HSE06 predicts that rhombohedral V2 W3 Zr2 in R-3m, No. 166 has a DOS near EF (about ±0.2 eV) of 0.758 states/eV per atom.